Calculated properties

Q: What does LDA give for Se at the Te position (Se_Te) in ordered Cd0.5Zn0.5S0.75Te0.25 (R3m) (1 in 4)?
A: The calculated gap between the highest occupied and lowest unoccupied levels is 0.000 eV.

Q: What does PBEsol give for Se at the Al position (Se_Al) in 3R-copper aluminum dioxide (1 in 7)?
A: The calculated gap between the highest occupied and lowest unoccupied levels is 0.488 eV.

Task: estimate the PBEsol result for Se substituting for As (site 4 of 4) in In2Ga3AlAs6 (Pmm2) (1 in 12).
Answer: calculated gap between the highest occupied and lowest unoccupied levels 0.000 eV

Task: estimate the PBE0 result for MnIn2GeO6 (R3).
Answer: calculated gap between the highest occupied and lowest unoccupied levels 2.512 eV and maximum site-projected spin moment 4.342 Bohr magnetons

Q: What does AM05 give for N at the O position (N_O) in Ag2PdO2 (Immm) (7.14% N)?
A: The calculated gap between the highest occupied and lowest unoccupied levels is 0.000 eV.

Q: What does AM05 give for Bi at the Sb position (Bi_Sb) in BaInSb (Pnma) (1 in 8)?
A: The calculated gap between the highest occupied and lowest unoccupied levels is 0.000 eV.

Task: estimate the PBEsol+SOC result for In at the Mg position (In_Mg) in magnesium dioxide (Pa-3) (25% In).
Answer: calculated gap between the highest occupied and lowest unoccupied levels 1.139 eV

Task: estimate the HSE06 result for Li2MgRuO4 (P2/m).
Answer: calculated gap between the highest occupied and lowest unoccupied levels 1.926 eV and maximum site-projected spin moment 1.314 Bohr magnetons